Calculated properties

Crystal, Space group, Method, Result
orthorhombic TiAuZnAl, No. 47, r2SCAN, imaginary part of the dielectric constant due to interband transitions at 0.5 eV 57; imaginary part of the dielectric constant due to interband transitions at 0.75 eV 50; imaginary part of the dielectric constant due to interband transitions at 1 eV 36; imaginary part of the dielectric constant due to interband transitions at 1.25 eV 28; imaginary part of the dielectric constant due to interband transitions at 1.5 eV 23; imaginary part of the dielectric constant due to interband transitions at 2 eV 15
ScPd3Pt, C2/m, r2SCAN, volume per atom 15.8 Å^3/atom
orthorhombic Li4AgGe, No. 63, r2SCAN, calculated band-gap energy 0.00 eV
orthorhombic Ca2Pt2As, No. 71, r2SCAN, Fermi-level DOS projected onto Ca 3d orbitals (per eV per Ca atom) 0.095; Fermi-level DOS projected onto Pt 5d orbitals (per eV per Pt atom) 0.12; Fermi-level DOS projected onto As 4s orbitals (per eV per As atom) 0.052; Fermi-level DOS projected onto As 4p orbitals (per eV per As atom) 0.17